First-principles data

- wurtzite aluminum nitride, Y-for-Al substitution adjacent to the N vacancy, charge -2, spin 1/2, about Cs symmetry, nucleus: N with 4 Al at 1.88 to 1.90 Å, 6.43 Å from the atom with the most spin, mean of 2 alike: r2SCAN on HSE06 geometries quadrupole coupling eQVzz/h of ¹⁴N -0.14 MHz, net spin on the atom (in its Voronoi cell) 0.004 electrons
- h-boron nitride, Al-for-B substitution adjacent to a Si-for-B substitution, at the measured lattice, charge 0, spin 1/2, about C1 symmetry, nucleus: N with 3 B at 1.44 to 1.45 Å, 3.12 Å from the atom with the most spin: r2SCAN on HSE06 geometries quadrupole coupling eQVzz/h of ¹⁴N -0.07 MHz, net spin on the atom (in its Voronoi cell) 0.058 electrons